Computed values

| Crystal | Space group | Method | Formation energy [eV/atom] |
|---|---|---|---|
| Ca5Y | P2/m | r2SCAN | 0.1 |
| Ba2CuMoO6 | I4/mmm | r²SCAN+U | -2.4 |
| Sc4AsPS2 | P2/m | r2SCAN | -1.9 |
| NiPd7Pt4 | P-3m1 | r2SCAN | 0.0 |
| NiPd2Pt2 | R-3m | r2SCAN | -0.1 |
| Sr2Pd3Ga5 | Ibam | r2SCAN | -0.7 |
| BaCu4O4 | P4/nbm | r2SCAN | -1.1 |
| TaVMoIr | F-43m | r2SCAN | -0.4 |